{"compound": "ilmenite-type ZnGeO3", "method": "r²SCANh", "calculated smallest direct gap [eV]": 4.255}